With rev-vdW-DF2 on r2SCAN+rVV10 geometries, we obtain for the reaction Si-N + HF → Si-F + H-N of one molecule with one Si-N bond in amorphous Si40O40N18C10H14 cell representing SiOCN with 11 at.% H (site-averaged over 3 representative bonds) (remark: the same calculation in r2SCAN+rVV10 missed its lab check on reaction energies; the glass is a bond-switching model; at some sites the attacked bond doesn't fully break) a net reaction energy E_rxn (reference: molecule in vacuum and empty glass matrix, negative values favorable) of 0.47 eV. With optB88-vdW//r2SCAN+rVV10, we obtain for the reaction Ru(C6H6)(chd) → Ru(C6H6)* + chd (Ru(C6H6)(chd) = (benzene)(1,3-cyclohexadiene)ruthenium) at a full inhibitor layer of acetic acid (bound by AcOH + NH2* → C2H3O2* + NH3; 4.3 per nm²), less one molecule per cell, on amorphous Si3N4 with 4.3 NH2 and 4.3 NH per nm² (1.16 nm² cell) (remark: not checked against measurements; its edge-sharing tetrahedra may be unusually reactive; one patch of a glass that a learned potential made; the slab has a lower form) an E(separated products) − E(separated reactants) of 1.70 eV. Calculations on the etch step (*O)2SiF(OH) + HF(g) + NH3(g) → (*O)2SiF2 + H2O(g) + NH3(g) (HF replacing OH, with NH3 as the proton's relay) on α-quartz SiO2(0001) with a silanol number of 9.7 OH/nm² (all geminal) (simulation box with 1.44 nm² in-plane area) with HSE06-D3(BJ)//r2SCAN+rVV10 (remark: not checked against measurements) yield a net energy change from isolated reactants to isolated products of 0.12 eV, an energy of reaction from infinitely separated reactants to surface-bound products prior to desorption of -0.64 eV and a combined desorption energy of the two volatile products of 0.76 eV. Calculations on the surface reaction CHC_ads → C2_ads + H_ads on Ru(0001) with 3.9 × 10¹⁴ cm⁻² of preadsorbed O (slab area 1.02 × 10⁻¹⁴ cm² per cell) with optB88-vdW//rev-vdW-DF2 (remark: not checked against measurements) yield an energy of reaction with all species adsorbed separately of 0.80 eV. Calculations on the reaction [CH3S]* + Hf(NMe2)4 → NMe2* + [CH3S]Hf(NMe2)3 (Hf(NMe2)4 = tetrakis(dimethylamido)hafnium) at a full inhibitor layer of methanethiol (bound by MeSH + OH* → CH3S* + H2O; 3.3 per nm²) on a-HfO2 with an OH site density of 6.7 sites/nm² (1.19 nm² of surface per supercell) with ωB97M-V//r2SCAN+rVV10 (remark: not checked against measurements; one patch of a glass that a learned potential made; the separated products may be too high) yield an E(separated products) − E(separated reactants) of -0.09 eV. Calculations on the reaction MoCl* + H* → Mo* + HCl* on Si-terminated hexagonal MoSi2(10-11) with optB88-vdW//rev-vdW-DF2 (remark: this method puts whole depositions too far uphill) yield an energy of reaction with all species adsorbed separately of 2.23 eV. With optB88-vdW//rev-vdW-DF2, we obtain for ligand detachment on Al-terminated RuAl(100) (Al(CH3CH(CH2)CH3) → Al + CH3CH(CH2)CH3, all species adsorbed) (remark: this method puts whole depositions too far uphill) an energy of reaction with all species adsorbed separately of -0.33 eV. With RPBE//rev-vdW-DF2, we obtain for the reaction cyclo[C(CO)CHCHCHCH]* → cyclo[CCHCHCHCH]* + CO* on Rh(211) (remark: not checked against measurements) an energy of reaction with all species adsorbed separately of -0.57 eV. Calculations on the reaction CHNH2* → NH2* + CH* on Co/Si-terminated CoSi(100) with rev-vdW-DF2 (remark: not checked against measurements) yield an energy of reaction with all species adsorbed separately of -0.39 eV. With r2SCAN+rVV10//rev-vdW-DF2, we obtain for the reaction Co(cyclo[C(CHCH3)CHCHCHCH])(EtCp)* → Co(EtCp)* + cyclo[C(CHCH3)CHCHCHCH]* on Si-terminated CoSi2(111) (remark: this method puts whole depositions too far uphill) an energy of reaction with all species adsorbed separately of -1.64 eV. Calculations on the reaction SiI3CH3* → SiI2CH3* + I* on Si-terminated tetragonal WSi2(112) with r2SCAN+rVV10//rev-vdW-DF2 (remark: not checked against measurements) yield an energy of reaction with all species adsorbed separately of -1.71 eV. Calculations on the reaction [S]* + Hf(NMe2)4 → NMe2* + [S]Hf(NMe2)3* (Hf(NMe2)4 = tetrakis(dimethylamido)hafnium) at a full inhibitor layer of benzenethiol (bound by PhSH → C6H5* + S* + ½ H2; 2.0 per nm²) on bare W(110) slab (1.48 nm² of surface per supercell) with optB88-vdW//r2SCAN+rVV10 (remark: not checked against measurements) yield a reaction energy from the separated reactants to the adsorbed products of -0.27 eV and an E(separated products) − E(separated reactants) of 3.11 eV. Calculations on TaHI4(a) + H(a) → TaI4(a) + H2(a) on Al3Ta(110) (Al-terminated) with rev-vdW-DF2 (remark: this method puts whole depositions too far uphill) yield an energy of reaction with all species adsorbed separately of 0.00 eV. With optB88-vdW//rev-vdW-DF2, we obtain for the reaction Ti(cyclo[CCHCHCHCH])* → Ti* + cyclo[CCHCHCHCH]* on Si-terminated TiSi(210) (axes b < c < a) (remark: this method puts whole depositions too far uphill) an energy of reaction with all species adsorbed separately of 1.22 eV. With RPBE//r2SCAN+rVV10, we obtain for the reaction Ru(dmbd)(CO)3 → Ru(dmbd)(CO)2* + CO* (Ru(dmbd)(CO)3 = tricarbonyl(2,3-dimethylbutadiene)ruthenium) on bare Mo(110) slab (1.12 nm² of surface per supercell) (remark: not checked against measurements) a reaction energy from the separated reactants to the adsorbed products, with the surface annealed of -2.37 eV. With r2SCAN+rVV10//rev-vdW-DF2, we obtain for the reaction Ru(cyclo[CH2CHCHCHCHCH])* → Ru* + cyclo[CH2CHCHCHCHCH]* on Ru/Si-terminated CsCl-type RuSi(110) (remark: this method puts whole depositions too far uphill) an energy of reaction with all species adsorbed separately of 1.04 eV.